Computed values

With DFT-PBEsol, we obtain for the neutral iodine vacancy (2-fold site) in RbMnI3 (P-1) (30-atom cell, from the pure elements) a defect formation enthalpy ΔHf of 2.9 eV. With HSE12, we obtain for Y2Cu3GaGe4 (C222) a D(E) averaged from about 0.4 eV below to about 0.4 eV above EF of 0.134 states/eV per atom. With DFT (r2SCAN), we obtain for Fe5Al4Si (P4/mmm) (remark: doubtful: it relaxed to a cell whose proportions differ from the given one's by over 8%) a formation enthalpy of -0.2 eV per atom. With r²SCAN+SOC, we obtain for PdCu6 (R-3m) a D(E) averaged from about 0.4 eV below to about 0.4 eV above EF of 0.290 states/eV per atom. With hybrid DFT (HSE06), we obtain for a nitrogen substitutional on boron in Ta2Co6B (Fm-3m) (1 in 4) a net spin magnetisation per cell of 14.21 μ_B and a maximum atom-resolved spin moment of 1.067 μ_B. With DFT (LDA), we obtain for Se substituting for Te (site 1 of 6) in TiMo3S2Te6 (P3m1) (1 in 24) (remark: doubtful: it includes the strain energy of another functional's geometry) an energy of substitution of -0.9 eV. Calculations on a selenium substitutional on phosphorus in BaSrPd2P2 (P-3m1) (1 in 8) with DFT (r2SCAN) (remark: doubtful) yield an energy of substitution of -0.9 eV. With HSE03, we obtain for Sr4AuZn3 (Pmm2) a D(E) averaged from about 0.4 eV below to about 0.4 eV above EF of 0.706 states/eV per atom. With DFT (r2SCAN), we obtain for a neutral Ti interstitial in Ti10Ga3As3 (P-62m) (48-atom cell, from the pure elements) a defect formation enthalpy ΔHf of 2.7 eV. Calculations on V2TaNb2C5(110) (C2/m) (11.6 Å film) with hybrid DFT (HSE06) yield a calculated E_gap of 0.0 eV. With SCAN+rVV10, we obtain for NiAu2CuSn2 (Immm) (remark: doubtful: it includes the strain energy of another functional's geometry) a formation enthalpy of -0.1 eV per atom. Calculations on LaO2(100) (Immm) (11.1 Å film) with hybrid DFT (HSE06) yield an electron affinity of 1.9 eV. With PBEsol+D3, we obtain for neutral interstitial germanium in MgAl2GeN4 (Pm) (32-atom cell, from the pure elements) (remark: doubtful: it includes the strain energy of another functional's geometry) a defect formation enthalpy ΔHf of 7.8 eV. Calculations on a vanadium substitutional on molybdenum (14-fold site) in Ta2Mo3 (I4/mmm) (1 in 15) with DFT (r2SCAN) yield a cell length a of 3.193 Å, a cell parameter along the c axis of 16.05 Å, an average bond length at the dopant site (14 nearest neighbors) of 2.937 Å and an atomic volume change ΔΩ/Ω0 of -0.556 %. Calculations on an arsenic substitutional on sulfur (site 2 of 4) in Mg3Zn3S4Te2 (P3m1) (1 in 12) with PET-OMat-S (machine-learned potential) yield an energy of substitution of 1.7 eV. With DFT-PBEsol, we obtain for Ba2SrRuO6 (R-3) (remark: not the ground state) a cell length a of 6.060 Å and a cell parameter along the c axis of 14.33 Å.